Computed values

DFT (LDA) predicts that body-centered tetragonal In(100) (thickness t = 3.8 Å) (remark: doubtful) has a DOS within ~0.2 eV of EF of 0.501 states/eV per atom.

DFT (PBE) gives the (010) surface of NbW [Cmmm] (4.5 Å film) a DOS within ~0.2 eV of EF of 1.176 states/eV per atom.

DFT (LDA) gives a two-dimensional structure of MoReS2Se2 [Cm] (2 layers thick) a DOS within ~0.2 eV of EF of 0.444 states/eV per atom.

DFT (PBEsol) predicts that the (0001) surface of C40 TaSi2 [P6222] (8.7 Å film) has a DOS within ~0.2 eV of EF of 0.763 states/eV per atom.

DFT (r2SCAN) predicts that NbMo2CN2(11-20) [P3m1] (thickness t = 7.3 Å) has a DOS within ~0.2 eV of EF of 0.455 states/eV per atom.

DFT (r2SCAN) predicts that LaPd2Sb2(100) [P4/nmm] (thickness t = 7.0 Å) (remark: doubtful: the average over energy may be far from the value at the Fermi level itself, and can even change the other way) has a DOS within ~0.2 eV of EF of 0.515 states/eV per atom.

DFT (r2SCAN) gives Hf2Zr2CN3 [R3m] a DOS within ~0.2 eV of EF of 0.276 states/eV per atom.

WC predicts that a (100) surface slab of ordered W0.8Mo0.2 (roughly 13 Å in thickness, a {211} face of the cubic parent, outermost tungsten substituted with ruthenium) has a DOS within ~0.2 eV of EF of 0.918 states/eV per atom.

DFT (r2SCAN) gives Fe4Ni [I4/m] a DOS within ~0.2 eV of EF of 0.615 states/eV per atom, a spin polarization P close to the Fermi level of -59.99 % and a largest single-site spin moment (m_max) of 2.744 μ_B.

LDA+SOC gives dhcp Pd(0001) (thickness t = 15.8 Å) a DOS within ~0.2 eV of EF of 2.153 states/eV per atom.

DFT (PBE) gives fcc Ag (remark: doubtful) a DOS within ~0.2 eV of EF of 0.275 states/eV per atom.

DFT (LDA) predicts that the (010) surface of GeSi4C [Cm] (5.4 Å film) has a DOS within ~0.2 eV of EF of 0.264 states/eV per atom.

DFT (PBE) gives TaW(010) [Cmmm] (thickness t = 6.9 Å) a DOS within ~0.2 eV of EF of 0.873 states/eV per atom.

DFT (r2SCAN) gives Ti2CN(10-10) [R-3m] (thickness t = 4.3 Å) a DOS within ~0.2 eV of EF of 0.731 states/eV per atom.

DFT (PBE) predicts that CoNiSi4(101) [P4/mmm] (thickness t = 12.3 Å) has a DOS within ~0.2 eV of EF of 0.256 states/eV per atom.

DFT (LDA) gives NiSiAs(110) [F-43m] (thickness t = 9.9 Å) a DOS within ~0.2 eV of EF of 0.454 states/eV per atom.

DFT (PBEsol) gives Ge3C(100) [P-4m2] (thickness t = 9.1 Å) a DOS within ~0.2 eV of EF of 0.224 states/eV per atom.

DFT (PBEsol) predicts that TiVO4(010) [Cmmm] (thickness t = 13.0 Å) has a DOS within ~0.2 eV of EF of 0.372 states/eV per atom, a spin polarization P close to the Fermi level of 99.58 % and a largest single-site spin moment (m_max) of 1.067 μ_B.

DFT (PBE) predicts that CoCu(11-20) [R-3m] (thickness t = 7.5 Å) has a DOS within ~0.2 eV of EF of 1.049 states/eV per atom, a spin polarization P close to the Fermi level of -64.00 % and a largest single-site spin moment (m_max) of 1.841 μ_B.

DFT (r2SCAN) gives LaB12(001) [Fm-3m] (thickness t = 3.8 Å) a DOS within ~0.2 eV of EF of 0.173 states/eV per atom.

DFT (PBEsol) gives WMo2(010) [C2/m] (thickness t = 6.6 Å) a DOS within ~0.2 eV of EF of 0.986 states/eV per atom.

DFT (r2SCAN) gives half-Heusler LuAuSn(110) (thickness t = 9.4 Å) a DOS within ~0.2 eV of EF of 0.377 states/eV per atom.

DFT (LDA) predicts that MnP-type ZrTe(001) [Pnma] (thickness t = 3.5 Å) has a DOS within ~0.2 eV of EF of 1.727 states/eV per atom.

DFT (r2SCAN) predicts that the (100) surface of ε-Ag3Sn [Pmmn] (7.2 Å film) has a DOS within ~0.2 eV of EF of 0.283 states/eV per atom.